When the reaction O-H* + Mo(PhEt)2 → O-Mo(PhEt)(PhEt·H)* (Mo(PhEt)2 = bis(ethylbenzene)molybdenum) at a full inhibitor layer of bis(dimethylamino)dimethylsilane (bound by SiMe2(NMe2)2 + H* → SiC4H12N* + C2H7N; 2.1 per nm²) on OH-terminated amorphous SiO2 (4.1 OH nm⁻²) (1.45 nm² cell) is calculated with r2SCAN+rVV10 (remark: one patch of a glass that a learned potential made; the slab has a lower form), the transition-state H–C distance (reacting atoms) is 1.43 Å, the transition-state Mo–O distance (reacting atoms) is 2.34 Å, the transition-state O–H distance (reacting atoms) is 1.19 Å and the transition-state Mo–C distance (reacting atoms) is 3.03 Å.